Cs2TiBrI5 (I4mm) | PET-MAD-S 1.6+D3(BJ) (machine-learned potential) | formation energy -1.64 eV/atom
ordered Sc$_{0.5}$In$_{0.5}$N (P4/mmm) | r²SCAN (remark: doubtful: it includes the strain energy of another functional's geometry) | formation energy -1.02 eV/atom